First-principles data

- wurtzite aluminum nitride in P6$_{3}$mc, complex formed by O replacing N and O replacing N (ON–ON), charge +1, spin 1/2, about Cs symmetry, nucleus: Al with 4 N at 1.88 to 1.90 Å, 5.3 Å from the atom with the most spin: DD-PBE0 on HSE06 geometries (remark: this charge is never the stable one; the isotropic part lacks core polarization) isotropic ²⁷Al HFCC 41.9 MHz, axial part b of the aluminum-27 hyperfine interaction (A∥ = A$_{iso}$ + 2b) 2.07 MHz
- α-aluminium oxide in R-3c, complex formed by Ca replacing Al and the Cu interstitial ($\mathrm{Ca_{Al}}$–$\mathrm{Cu_{i}}$), charge +2, spin 1, about C1 symmetry, nucleus: Al with 6 O at 1.80 to 1.99 Å and 1 Cu at 2.27 Å, 2.27 Å from the atom with the most spin: DD-PBE0 on HSE06 geometries (remark: the isotropic part lacks core polarization) isotropic ²⁷Al HFCC -6.23 MHz, axial part b of the aluminum-27 hyperfine interaction (A∥ = A$_{iso}$ + 2b) 0.65 MHz